Computed values

1. [AsO2(OH)2]⁻ + C2H4O2 = [AsO2(C2H3O2)(OH)]⁻ + H2O (aqueous), ligand, in any protonation state: acetate: r2SCAN-D4/SMD//B3LYP-D4 with 12 explicit outer waters (remark: not checked against measurements, and ωB97M-V/SMD's mean absolute error on binding constants is 1.8 log units; a species may have a lower form) log K at 25 °C -5.2
2. AlMe2Cl adsorbed on InP(100)-(2×2), ending in P dimers with one H each, intact molecule, surface coverage 0.72 nm^-2: HSE06-D3//r2SCAN+rVV10 (remark: not checked against measurements; counts from the monomer, though the vapour can be largely dimers; at best metastable, as a reacted form is lower in r2SCAN+rVV10) energy of adsorption, negative when adsorption is favorable -1.61 eV
3. amorphous InGaZnO4 (cooled at 270 K/ps), O atom (bonded to 1 In and 2 Ga; 3.28 Å from the defect) at interstitial H (charge +1; as a hydroxyl; nearest metals Zn at 2.3 Å, Zn at 2.4 Å, Ga at 2.5 Å, Ga at 2.8 Å and In at 3.2 Å): r2SCAN (remark: such values missed their lab check; a learned potential made the glass) ¹⁷O QCC (C_Q) 5.47 MHz, electric field gradient asymmetry parameter 0.37
4. zinc blende GaAs [F-43m], V(As), charge +3, atom: As with 4 Ga at 2.39 to 2.50 Å, 4.1 Å from the defect: HSE06 ΔSCF on r2SCAN geometries (remark: such values missed their lab check; one k-point can split like atoms by about 0.3 eV) change in arsenic 3d binding energy from its perfect-crystal value 0.79 eV
5. dried amorphous SiO2 substrate with exposed, strained silicon sites and 1.4 × 10¹⁴ free OH groups per cm², C atom (in C4H10N; bonded to 3 H and C; one of 2 alike) of reacted SiH2(NEt2)2 (split into C4H12NSi (on O) and C4H10N (on Si)), surface coverage 0.69 nm⁻²: r2SCAN on r2SCAN+rVV10 geometries (remark: one small patch, and a learned potential made the glass; the surface is metastable, as it has a lower form; other products may be lower) net Bader charge of the carbon atom in the ground state 0.00 e, Q_Bader of C (final state, incl. core-hole charge) -1.09 e, Bader electrons gained by the adsorbate upon core-hole creation (overestimates the charge transfer) 0.07
6. AlN(0001), with NH2 on three in four of the top Al atoms and NH3 on the rest, (cyclopentadienyl)tris(dimethylamido)hafnium adsorbed, 1.00 nm² cell: r2SCAN+rVV10 (remark: the polar slab has an unscreened field) closest H···H contact between the adsorbed molecule and the surface 2.15 Å, net QTAIM (Bader) charge of the adsorbed species -0.01 e
7. amorphous Ga-Zn oxide (Ga:Zn = 5:1), Ga atom (bonded to 4 O; 3.06 Å from the defect) at interstitial H (charge -1; as a hydroxyl; nearest metals Zn at 2.4 Å, Ga at 2.4 Å, Ga at 2.9 Å, Ga at 3.1 Å and Ga at 3.6 Å): HSE06 on r2SCAN geometries (remark: such values missed their lab check; a learned potential made the glass; metals trap two of the electrons, and in HSE06 such forms are almost never as stable as charge +1; includes a lasting rearrangement of the glass) ⁷¹Ga NMR quadrupolar coupling parameter C_Q 21.3 MHz
8. surface reaction CH3O(ads) → CH3(ads) + O(ads) on ScSi(010) with mixed Sc/Si termination (c < a < b): harmonic transition-state theory on rev-vdW-DF2 (remark: this method missed its lab check on barriers; the program warned about an electronic state) log10 of the reverse rate constant in s⁻¹ at 300 °C, per site at unit coverages -7.4
9. the reaction Si2H6* + Cl* → SiH3SiH2* + HCl* on W(110): r2SCAN+rVV10//rev-vdW-DF2 (remark: not checked against measurements; an adsorbate has partly split) energy of reaction with all species adsorbed separately 2.28 eV
10. hydrogenated amorphous SiC with 42 atomic percent hydrogen (simulated as Si40C44H60), reaction Si-H + H2 → Si-H + H2 of one molecule with one Si-H bond, evaluated at one typical 1.48 Å bond, with the attacked Si centre forming one Si–H bond (1.48 Å) and three Si–C bonds (1.84, 1.88, 1.95 Å), and the displaced H linked to 1 Si: rev-vdW-DF2 on r2SCAN+rVV10 geometries (remark: barely checked against measurements; the glass is a bond-switching model; other bonds change too; probably about 0.2 eV too low, to judge by coupled cluster on molecules) transition state energy E_TS (referenced to the free gas and pristine glass) 2.78 eV, transition-state energy above the molecule's lowest state beside the bond 2.67 eV
11. Ga:Hf0.5Zr0.5O2 in the antipolar Pbca phase, 6.25 cation% Ga, with compensating V_O on 1.56% of O sites, in-plane lattice fixed to the polar phase's (001) plane at -1% biaxial strain, most stable orientation of this phase, one Hf15Zr15Ga2O63 special quasirandom structure: LDA (remark: not checked against measurements) shortest edge length of the pseudo-cubic unit cell 4.936 Å, intermediate pseudocubic lattice parameter 5.040 Å, pseudocubic long-axis length 5.133 Å
12. β-Si3N4 [P63/m], interstitial B, charge +1: HSE06 (remark: its small supercell probably lowers the symmetry) nearest-neighbor B–N distance 1.45 Å, B–N stretching force constant for the nearest N atom 20.2 eV/Å², B–N distance (2nd to 3rd nearest N atoms) 1.54 Å, bond-stretching force constant between boron and each of its 2nd to 3rd closest nitrogen atoms 9.2 eV/Å², nearest-neighbor B–Si distance 2.31 Å, B–Si stretching force constant for the nearest Si atom 6.5 eV/Å²
13. polar orthorhombic (Pca21) ZrO2 with La on 6.25% of the cation sites and compensating vacancies on 1.56% of the O sites, (001) film at +1% biaxial strain, one quasi-random Zr30La2O63 cell, single domain, axis 1 the long one and 3 along the polarization as counted from fluorite: LDA (remark: not checked against measurements) substrate-clamped piezoelectric constant d33,f in the out-of-plane direction -6.16 pm/V
14. alpha-Al2O3 [R-3c], V_O, isotropic average, with 1e20 neutral defects per cm³: r2SCAN + T-matrix and Boltzmann transport (remark: this method missed its lab check; a lower structure may have been missed; this charge state may not be the stable one) κ_lat(200 K) 63.7 W/m-K, κ_lat(400 K) 25.0 W/m-K, κ_lat(600 K) 16.3 W/m-K
15. amorphous mixed oxide of indium, gallium and zinc in the atomic proportions 5:1:6, O atom (bonded to 2 In and 2 Zn; 2.86 Å from the defect) at an O vacancy holding one H (charge -1; as H on metal; the missing O was bonded to 1 In, 1 Ga and 1 Zn; nearest metals In at 1.7 Å, In at 2.0 Å, In at 2.3 Å, Zn at 2.3 Å and Zn at 3.7 Å): r2SCAN (remark: not checked against measurements; a learned potential made the glass; the structure isn't a minimum in HSE06; metals trap two of the electrons, and in HSE06 such forms are almost never as stable as charge +1; without the cell's charged background, about 0.2 eV higher per unit of positive charge; with the core hole its sign may differ) O 1s binding energy shift without final-state effects, relative to the O average in the defect-free film -0.36 eV, ΔE_B(O 1s, initial state) with respect to the same site in the defect-free cell 0.13 eV
16. substitutional Ti on one Si site 1.5 Å below the Si-terminated IrSi(011) surface, unit cell with b < a < c: RPBE on rescaled rev-vdW-DF2 geometries (remark: the same calculation in rev-vdW-DF2 missed its lab check on pure metals; a whole plane shifted sideways, so it may depend on the slab's size) substitution energy of Ti for Si relative to bulk Ti and bulk Si 0.38 eV
17. gaseous InH(NEt2), name: (diethylamido)hydridoindium: binary-encounter-Bethe (BEB) theory on Hartree-Fock orbitals with an ωB97M-V threshold (remark: not checked against measurements) Maxwell-averaged electron ionisation rate coefficient ⟨σv⟩ at T_e = 2 eV 8e-16 m³/s, Maxwell-averaged electron ionisation rate coefficient ⟨σv⟩ at T_e = 3 eV 4.8e-15 m³/s, Maxwell-averaged electron ionisation rate coefficient ⟨σv⟩ at T_e = 5 eV 2.6e-14 m³/s, Maxwell-averaged electron ionisation rate coefficient ⟨σv⟩ at T_e = 10 eV 1.3e-13 m³/s
18. clean Ru(0001), C atom (in C8H10O2Ru; bonded to 3 H and C; one of 2 alike) of the adsorbed product of the step Ru(dmbd)(CO)3 → Ru(dmbd)(CO)2* + CO* (dmbd = 2,3-dimethylbutadiene), surface coverage 0.99 nm⁻²: PBEsol ΔSCF on r2SCAN+rVV10 geometries (remark: its lab check passed, but had no case like this; the product may have lower forms; a charge-transfer final state, so the main line may lie higher) C 1s BE (vs. E_F, one-point calibration to experiment) 284.51 eV
19. gaseous Si(O)HBr, name: bromohydridooxosilicon: ωB97X-D3(BJ) distance between Si and O 1.509 Å, distance between Si and H 1.472 Å, distance between Si and Br 2.171 Å, bromine–silicon–hydrogen angle 108 deg, bromine–silicon–oxygen angle 126 deg, hydrogen–silicon–oxygen angle 126 deg
20. gas-phase ion-pair formation e⁻ + RuCp(SiH3)(CO) → RuCp(CO)⁺ + SiH3⁻ + e⁻: r2SCAN-D4//ωB97X-D3(BJ) (remark: not checked against measurements) 0 K thermochemical limit for the reaction 8.71 eV
21. formation of the neutral aqueous complex [MnCl2(H2O)4] from [MnCl(H2O)5]⁺ and Cl⁻ with release of H2O: r2SCAN-D4/SMD//B3LYP-D4 with 12 explicit outer waters (remark: the same calculation in ωB97M-V/SMD missed its lab check; the method's mean absolute error on like measurements is 1.9 log units) binding constant expressed as log10 K at 25 °C 0.8
22. gas-phase reaction SnMe3(CH2Ph) → SnMe3 + CH2Ph: a collision-limit estimate on CCSD(T)//PBE0-D3(BJ) (remark: not checked against measurements) upper-bound log10 k(p→∞) at 200 °C, with k in s⁻¹ -8.4, upper-bound log10 k(p→∞) at 300 °C, with k in s⁻¹ -3.5, upper-bound log10 k(p→∞) at 400 °C, with k in s⁻¹ -0.1
23. interstitial O in amorphous In2O3, at a site where it rests at charge 0 as a peroxide ion, with O bonded to In at 2.13 Å, and O bonded to In at 2.11 Å, In at 2.17 Å, Fermi level at the conduction band minimum, against ½O2: r2SCAN (remark: a learned potential made the glass; not checked against measurements, and a related check on crystals missed; one site in one model) formation energy in charge state 0 0.76 eV
24. polar orthorhombic (Pca21) HfO2 with Y on 12.5% of the cation sites and Ta on 12.5% of the cation sites, stress-free, one quasi-random Hf24Y4Ta4O64 cell: r2SCAN+rVV10 (remark: not checked against measurements) cell length a 5.246 Å, cell parameter b 5.041 Å, c 5.068 Å
25. reaction [Cu(CH2N5)(H2O)](aq) ⇌ [Cu(CH2N5)(OH)]⁻(aq) + H⁺(aq), ligand, in any protonation state: 5-aminotetrazolate: r2SCAN-D4/SMD//B3LYP-D4 with 12 explicit outer waters (remark: the same calculation in ωB97M-V/SMD missed its lab check; the method's mean absolute error on like measurements is 2.6 log units) −log₁₀ K_a (T = 25 °C) 5.6
26. Mo [Im-3m], [010]-oriented step edge on the (100) face, average over 13-fold coordinated Mo atoms (neighbors within 3.25 Å) on the stepped (701) surface with 10.9 Å wide terraces and unreconstructed single-layer steps: PBEsol outward relaxation perpendicular to the vicinal surface relative to the bulk-terminated position 0.04 Å, average relative bond-length change Δd/d_bulk -0.7 %, centroid of the occupied d-projected DOS with respect to E_F -2.82 eV
27. clean Ir(111), surface Ir atom (bonded to 9 Ir, and to C of the adsorbate; 0.1 Å above the adsorbate-free surface's top heavy atom) beside the adsorbed product of the step RuCp2 → Ru(C5H5)* + C5H5*, surface coverage 0.98 nm⁻²: RPBE ΔSCF on r2SCAN+rVV10 geometries (remark: its lab check passed, but had no case like this; the product may have lower forms) Ir 4f7/2 BE (vs. E_F, one-point calibration to experiment) 60.54 eV, ΔE_B(Ir 4f7/2) relative to the substrate line -0.27 eV
28. ordered Hf0.5Zr0.5O2 [P-1], Y(Zr), atomically ordered alloy, growth limit most favourable to defect formation, yttrium and zirconium chemical potentials of -8.3 and -9.04 eV, respectively, measured from the elements: r2SCAN with HSE06 band edges (remark: not checked against measurements) charge-state +1 formation energy (E_F at the VB maximum) 1.32 eV, charge-state -1 formation energy (E_F at the VB maximum) 2.76 eV, ΔH_f (E_F = E_VBM + E_g/2) 0.07 eV
29. bare (100)-oriented Si0.5Ge0.5 surface reconstructed into a p(2×2) pattern of tilted dimers, reaction PH3 → PH2* + H*, 1.22 nm² supercell: HSE06-D3(BJ)//r2SCAN+rVV10 (remark: not checked against measurements; one random arrangement of the alloy) ΔE, separated reactants → adsorbed products -1.70 eV
30. H/Si(111) (initially one H atop each surface Si) with 7.8 × 10¹⁴ cm⁻² of the H replaced by Cl, recoil ejection of Cl from the surface, Cl recoil perpendicular to and away from the surface, outermost site, 1 Cl–Si surface bond, cell area 1.15 nm², 0 K: r2SCAN molecular dynamics (remark: not checked against measurements) est. post-escape outward K.E. of Cl (recoil energy 4.972 eV) 0.15 eV, est. post-escape outward K.E. of Cl (recoil energy 5.934 eV) 1.33 eV
31. interstitial H in amorphous In-Zn oxide (In:Zn = 1:3), 153-atom sample no. 3, Fermi level at the conduction band minimum, against ½H2: HSE06 (relaxed in HSE06) (remark: a learned potential made the glass; not checked against measurements) defect formation energy at the lowest-energy site, q = +1 -1.64 eV, energy of formation at the most favourable site (charge -1, only the hydride included at -1) 0.91 eV
32. La2Rh2In [P4/mbm], relaxed using the r2SCAN functional: PBEsol ρ₀λ product along a (constant mean free path approximation) 30.7 ×10⁻¹⁶ Ω m², ρλ along the c axis at constant λ 16.2 ×10⁻¹⁶ Ω m², ρλ product (constant mean free path, from the direction-averaged conductivity) 23.6 ×10⁻¹⁶ Ω m²